{"compound": "monoclinic RuNi6V2", "space_group": "C2/m, monoclinic", "method": "r²SCAN", "magnetic moment [μB per atom]": 0.20}
{"compound": "BiTiS2", "space_group": "P3m1", "method": "r²SCAN+rVV10", "plasma energy [eV]": 4.62, "RMS Fermi velocity [×10⁵ m/s]": 5.27, "ρ0 × λ [×10⁻¹⁶ Ω m²]": 13.4, "lowest free-carrier plasma energy [eV]": 3.88, "highest plasma frequency ωp in any direction [eV]": 4.95, "ρλ product along the best axis [×10⁻¹⁶ Ω m²]": 12.0}
{"compound": "monoclinic C18H8N4O2", "space_group": "C2/m, monoclinic", "method": "r²SCAN+rVV10", "E above hull [meV per atom]": 273, "atomization energy per atom [eV per atom]": 5.71, "ρ [g/cm^3]": 1.71}
{"compound": "monoclinic Y2TmK3S6", "space_group": "C2/m, monoclinic", "method": "r²SCAN+rVV10", "energy separation between the two highest valence bands [eV]": 0.00}